DFT results

At the PET-OMAD-S (machine-learned potential) level, the (110) ordered Hf0.8Ti0.2Zn surface (P4/mmm) (4.6 Å thick film) shows a specific surface energy of 1.91 J m⁻².
At the DFT (r2SCAN) level, the (10-10) KRhTe2 surface (P-3m1) (7.1 Å thick film) shows a specific surface energy of 0.48 J m⁻².
At the optPBE-vdW level, the (110) surface of TiMnFePt (F-43m) (8.5 Å film) (remark: doubtful: it includes the strain energy of another functional's geometry) shows a specific surface energy of 2.05 J m⁻².
According to r2SCAN+rVV10, the (100) Ba2CrO3F surface (P4/nmm) (9.8 Å thick film) (remark: doubtful: it includes the strain energy of another functional's geometry) has a specific surface energy of 1.09 J m⁻².
At the DFT (r2SCAN) level, the (001) surface of bct Sn (I4/mmm) (21.9 Å film) shows a specific surface energy of 0.28 J m⁻². As measured, Sn (I41/amd) has a mean surface energy of 0.685 J/m² (in Sn vapour, wire stretching).
According to DFT (PBEsol), the (010) surface of Au2Al (Cmc21) (4.4 Å film) has a specific surface energy of 1.21 J m⁻².
At the DFT (r2SCAN) level, the (100) Hf2TiCrN4 surface (I-4m2) (6.6 Å thick film) shows a specific surface energy of 1.37 J m⁻².
According to PET-OMAD-S (machine-learned potential), the (110) YAlC surface (Cmcm) (13.0 Å thick film) has a specific surface energy of 2.08 J m⁻².
At the hybrid DFT (HSE06) level, the (110) RuRh4Al5 surface (P4/mmm) (6.3 Å thick film) (remark: doubtful: it includes the strain energy of another functional's geometry) shows a specific surface energy of 2.28 J m⁻².
At the DFT (PBEsol) level, the (101) surface of RuPt5 (P4/mmm) (8.0 Å film) shows a specific surface energy of 2.35 J m⁻².
At the DFT (PBEsol) level, the (110) β-PtAl surface (10.8 Å thick film) shows a specific surface energy of 1.18 J m⁻².
At the MS1 level, the (010) surface of Fe3Si4 (C2/m) (5.4 Å film) (remark: doubtful: it includes the strain energy of another functional's geometry) shows a specific surface energy of 1.90 J m⁻².
At the hybrid DFT (HSE06) level, the (010) Zr3Ti2TaN6 surface (C2/m) (9.4 Å thick film) (remark: doubtful: it includes the strain energy of another functional's geometry) shows a specific surface energy of 2.48 J m⁻².
According to r2SCAN+SOC, the (100) TiRh2 surface (Pnma) (10.5 Å thick film) (remark: doubtful: it includes the strain energy of another functional's geometry) has a specific surface energy of 2.61 J m⁻².
At the DFT (r2SCAN) level, the (0001) surface of Ba2Ca7 (P-31m) (9.7 Å film) shows a specific surface energy of 0.50 J m⁻².
At the hybrid DFT (HSE06) level, the (100) Mg4PdAl surface (I422) (13.4 Å thick film) (remark: doubtful: it includes the strain energy of another functional's geometry) shows a specific surface energy of 0.93 J m⁻².